Simulation summary

Compound	Symmetry	Theory	S adsorption energy (BEEF-vdW) [eV]
hexagonal Al1 Cu5(0001) surface	P6̄2m	BEEF-vdW, on RPBE's structures	-1.23